Simulation summary

Ag₃Cu₂Al (space group P3m1); PBEsol; DOS within ~0.4 eV of EF: 0.285 states/eV per atom